DFT results

## Ruddlesden-Popper Sr2CoO4
r²SCAN+DMFT at 600 K, paramagnetic results
instantaneous local moment by DMFT: 1.52 μB

## CeCrN2 (P21/c)
r²SCAN+DMFT at 600 K with no 4f levels on tetravalent Ce results
instantaneous local moment by DMFT: 2.594 μB
lasting local moment by DMFT: 1.99 μB